PBEsol run on Na6OTe2 (Fm-3m) (remark: without LO-TO splitting) finished: top zone-centre optical mode = 423 cm⁻¹
PBEsol run on Ba2IrO4 (I4/mmm), -0.5% biaxial strain parallel to (110) (remark: without LO-TO splitting) finished: top zone-centre optical mode = 597 cm⁻¹